DFT results

## CaAu4Zn (Cmcm)
r²SCAN results
⟨V_Bader⟩(Ca): 13.0 Å^3
⟨V_Bader⟩(Au): 22.6 Å^3
⟨V_Bader⟩(Zn): 12.7 Å^3

## CsAlThS4 (P21/m)
r2SCAN+rVV10 results
⟨V_Bader⟩(Cs): 38.4 Å^3
⟨V_Bader⟩(Al): 4.8 Å^3
⟨V_Bader⟩(Th): 20.8 Å^3
⟨V_Bader⟩(S): 32.5 Å^3

## Pb2MgIrO6 (P21/c)
r²SCAN results
⟨V_Bader⟩(Pb): 18.6 Å^3
⟨V_Bader⟩(Mg): 4.6 Å^3
⟨V_Bader⟩(Ir): 10.3 Å^3
⟨V_Bader⟩(O): 12.1 Å^3

## SeAtCl (P1)
r2SCAN+rVV10 results
⟨V_Bader⟩(Se): 28.1 Å^3
⟨V_Bader⟩(At): 46.4 Å^3
⟨V_Bader⟩(Cl): 32.0 Å^3